Si(111) with a monolayer of H (one on each outermost Si atom), etch step (*Si)3Si• + HBr(g) → (*Si)3SiBr + H(g) (the dangling bond taking Br from HBr), in-plane cell area of 1.15 nm² / transition-state theory on RPBE//r²SCAN+rVV10 (remark: r2SCAN+rVV10 missed its lab check on barriers; semilocal DFT tends to lower or remove radicals' barriers) / log10(r/s⁻¹) for barrier crossing per vacant site from the gas at 1 Torr and 25 °C -5.3 / log10(r/s⁻¹) for barrier crossing per vacant site from the gas at 1 Torr and 250 °C -1.3 / log10(r/s⁻¹) for barrier crossing per vacant site from the gas at 1 Torr and 600 °C 1.0 / log10 of the forward rate constant (s⁻¹) at 25 °C, starting from the adsorbed reactant 2.8